DFT results

r²SCAN+rVV10 run on freestanding HfO₂ thin film with (111) surfaces and 5 cation layers derived from the cubic P-43m structure, with 2 H2O taken up on each face per 44 Å² cell (remark: not checked against measurements; the film left that phase as it relaxed, and what it became depends on the search; sensitive to the arrangement of H; the k-mesh can miss a band edge) finished: ionisation energy (face with the higher vacuum level) = 6.92 eV, ionisation energy (face with the lower vacuum level) = 5.76 eV, electron affinity (face with the higher vacuum level) = 3.10 eV, electron affinity (face with the lower vacuum level) = 1.93 eV, theoretical band gap (counting any surface states) = 3.83 eV
LAK on r²SCAN geometries run on a-In₂O₃, In atom (bonded to 5 O at 2.08 to 2.20 Å), defect-free, quenched sample 1 (remark: such values missed their lab check, which had only other elements; a learned potential made the glass) finished: quadrupole coupling C_Q of ¹¹⁵In = 112 MHz
r²SCAN+rVV10 run on bare molybdenum(110), MoO2Cl2 adsorbed on a full inhibitor layer of butanoic acid (bound by nPrCOOH → C4H7O* + O* + ½ H2; 3.9 per nm²), 1.54 nm² cell (remark: it binds more strongly between the inhibitors; the inhibitors move aside, over an unknown barrier) finished: shortest distance from the molecule's O to the surface's Mo = 1.99 Å, shortest distance from the molecule's Mo to an inhibitor's O = 2.18 Å, height of the precursor's Mo above the undisturbed layer's top heavy atom = -2.0 Å, net Bader charge of the adsorbed molecule = -0.66 e
DD-RSH-CAM run on C-type Dy₂O₃, Znᵢ finished: distance from the Zn atom to its nearest neighbour, O (charge +2) = 1.90 Å, distance from the Zn atom to its nearest neighbour, O (charge 0) = 1.93 Å, distance from the Zn atom to its nearest neighbour, O (charge -1) = 2.02 Å, distance from the Zn atom to its nearest neighbour, O (charge -2) = 2.04 Å
PBE0-D3(BJ) run on gas-phase reaction AsEt3 → AsHEt2 + C2H4 (remark: not checked against measurements) finished: activation enthalpy at 298 K (one step) = 262.2 kJ/mol, activation entropy at 298 K and 1 bar (one step) = 7 J/(mol K)
rev-vdW-DF2 run on COOH adsorbed on Ni-terminated δ-Ni2Si(100) (axes b < a < c) finished: shortest bond from adsorbate O to surface Ni = 1.97 Å, shortest bond from adsorbate C to surface Ni = 1.90 Å, longest O-C bond length within the adsorbate = 1.34 Å, O-H bond length within the adsorbate = 0.99 Å
transition-state theory on PBE0-D3(BJ) run on gas-phase reaction ZnH(SiH3) → Zn + SiH4 (remark: not checked against measurements) finished: log10 of the high-pressure rate constant in s⁻¹ (200 °C) = -14.6, log10 of the high-pressure rate constant in s⁻¹ (300 °C) = -9.6, log10 of the high-pressure rate constant in s⁻¹ (400 °C) = -6.1
RPBE run on carbon segregated at the Mo(110)∥TiN(001) coincidence interface, one solute atom per 0.84 nm², matched at 12:10 surface cells, rotated by 26.2°, TiN strained by -1.9% and -4.1% (remark: the same calculation in r2SCAN missed its lab check; an idealized interface, with no sites tried inside the TiN; the fracture surfaces are metastable) finished: Rice-Wang change in the work of separation per solute atom (negative if embrittling) (solute on the Mo fracture surface) = 0.36 eV
r²SCAN on HSE06 geometries run on quartz (SiO₂) (P3₂21, No. 154), Siᵢ, charge +3, spin 1/2, about C1 symmetry, nucleus: O with 2 Si at 1.60 to 1.64 Å, 3.02 Å from the atom with the most spin (remark: this charge is never the stable one) finished: quadrupole coupling eQVzz/h of ¹⁷O = -4.80 MHz, net spin on the atom (in its Voronoi cell) = 0.037 electrons
rev-vdW-DF2 run on Mo(NH₂)I₃* → Mo(NH₂)I₂* + I* on the Mo/N-terminated β-Mo₂N(001) surface (remark: this method missed its lab check; the program warned about an electronic state; close to its periodic image, so may depend on the cell's size; further bonds break past the saddle) finished: activation barrier from the adsorbed reactant = 0.24 eV
LAK on r²SCAN geometries run on amorphous InGaZnO₄ with a low mass density of 5.24 g cm⁻³, O atom (bonded to 1 In and 2 Ga; 2.89 Å from the defect) at an O vacancy (charge +2; the missing O was bonded to 1 In, 1 Ga and 1 Zn; nearest metals In at 2.2 Å, Zn at 2.7 Å, Ga at 2.8 Å, Zn at 3.0 Å and Zn at 3.2 Å) (remark: such values missed their lab check; a learned potential made the glass) finished: quadrupole coupling C_Q of ¹⁷O = 4.78 MHz
r2SCAN meta-GGA run on Ge (Fd-3m, No. 227), in tension along [210], other stresses relaxed finished: shortest Ge-Ge distance (among the unstrained crystal's neighbours, at the highest stress) = 2.48 Å, longest Ge-Ge distance (among the unstrained crystal's neighbours, at the highest stress) = 2.66 Å
transition-state theory on ωB97M-V//r²SCAN+rVV10 run on a-Si₃N₄ slab terminated by NH₂ (4.3 nm⁻²) and NH (4.3 nm⁻²), reaction N-H* + Hf(NMe2)4 → N-Hf(NMe2)3* + HNMe2 (Hf(NMe2)4 = tetrakis(dimethylamido)hafnium) at a full inhibitor layer of 2,2,6,6-tetramethyl-3,5-heptanedione (enol) (bound by Hthd + NH2* → C11H19O2* + NH3; 1.7 per nm²), 1.16 nm² cell, gas at 10 Pa (remark: not checked against measurements; from a constrained structure, not a true saddle; its edge-sharing tetrahedra may be unusually reactive; one patch of a glass that a learned potential made; the final products' energy is unknown; the slab has a lower form; with estimated vibrations) finished: log10 of the net rate per site in s⁻¹, ignoring competing reactions (150 °C) = -68.7, log10 of the net rate per site in s⁻¹, ignoring competing reactions (250 °C) = -56.8, log10 of the net rate per site in s⁻¹, ignoring competing reactions (350 °C) = -48.8
HSE06 hybrid DFT run on cubic diamond (C), B_C-Si_C associate, in its lowest form at each charge finished: transition level above the valence band top at a hydrostatic volume change of -1.5% (+1/0) = 0.327 eV, transition level above the valence band top at a hydrostatic volume change of +1.5% (+1/0) = 0.296 eV, transition level above the valence band top at -2% biaxial strain in the (001) plane in the most favourable orientation (+1/0) = 0.248 eV, transition level above the valence band top at +2% biaxial strain in the (001) plane in the most favourable orientation (+1/0) = 0.059 eV, transition level above the valence band top at -1% strain under uniaxial stress along [110] in the most favourable orientation (+1/0) = 0.303 eV, transition level above the valence band top at +1% strain under uniaxial stress along [110] in the most favourable orientation (+1/0) = 0.261 eV
r2SCAN meta-GGA run on YAl₃N₄ (Cm, No. 8), Fᵢ, an ordered alloy (remark: the spin is unsure; a lower state may be missing; the guest may have taken a host atom's site) finished: unpaired electrons (charge +2) = 1, unpaired electrons (charge +1) = 0.0, local moment on the F atom (charge +2, in its PAW sphere) = 0.00 μB
r2SCAN meta-GGA run on interstitial H in amorphous In-Zn-O with an In/Zn atomic ratio of 1/3, charge -1, with H bonded to Zn at 1.62 Å, Zn at 1.66 Å, Zn at 2.02 Å, and 2.37 Å from the nearest O (remark: a learned potential made the glass; this method's wavenumbers just missed their lab check) finished: highest harmonic wavenumber of H = 1735 cm-1, Bader charge of H = -0.44 e